Computed values

## fluorite-type PtSn2 in Fm-3m, (110) surface, 6.8 Å film
vdW-DF3-opt1 results
remark: doubtful: it includes the strain energy of another functional's geometry
surface energy σ: 0.8 J m-2

## CdInGaO4 in No. 8, H on the O site (HO) (next to 2 Cd, 1 Ga and 1 In), 1 in 16
SevenNet-l3i5 (machine-learned potential) results
substitution energy E_sub: 2.9 eV

## Ca3GeN3 in No. 148
PBEsol results
theoretical widest gap in the density of states around E_F: 0.644 eV
theoretical HOMO-LUMO gap: 0.599 eV

## Y2Au2Bi in No. 127
r2SCAN results
lattice parameter a: 7.906 angstrom
lattice parameter c: 3.917 angstrom
density ρ: 10.59 g/cc
mean NN distance: 2.957 angstrom
minimum distance between any two atoms: 2.807 angstrom

## FrCuCl3 in No. 15
HSE06 results
theoretical HOMO-LUMO gap: 2.824 eV
maximum local spin moment: 0.659 Bohr magnetons

## ZrSnS4 in No. 11
MACE-MPA-0+D3(BJ) (machine-learned potential) results
K_0: 45 GPa

## V4CoRu3 in No. 229
PET-OMat-S (machine-learned potential) results
polycrystalline shear modulus in the Voigt-Reuss-Hill approximation: 72.94 GPa
isotropic Young's modulus in the Voigt–Reuss–Hill (VRH) scheme: 196.8 GPa
highest Γ-point phonon frequency of the simulation cell: 265.9 1/cm
mixing energy relative to VRu and VCo in the Pm-3m structure: 3.315 meV/atom
Voigt-Reuss-Hill Poisson ratio ν_VRH: 0.349
longitudinal wave velocity of the polycrystalline aggregate: 5.962 km/s

## TiPd4 in No. 87
PBEsol results
minimum optical phonon frequency ω_min at the Γ point (imaginary modes negative): 125.0 1/cm